Computed values

[transition-state theory on optB88-vdW//r2SCAN+rVV10 (no better than guessing on published processes)] bare W(110) versus amorphous Si3N4 with 4.3 NH2 and 4.3 NH per nm², initial uptake of tetrakis(dimethylamido)hafnium after the inhibitor chlorotrimethylsilane (100 Pa; a layer with a one-molecule gap in each cell wherever it stays), precursor at 10 Pa (remark: r2SCAN+rVV10 missed its lab check on sticking probabilities; first steps on ideal surfaces, not a film's selectivity; one patch of a glass that a learned potential made; the slab has a lower form; this approach missed its lab check on selectivity; uptake on W(110) may be too high): decadic logarithm of the uptake rate ratio r(W(110))/r(Si3N4) at 150 °C = 0.3, decadic logarithm of the uptake rate ratio r(W(110))/r(Si3N4) at 250 °C = 1.9, decadic logarithm of the uptake rate ratio r(W(110))/r(Si3N4) at 350 °C = 3.3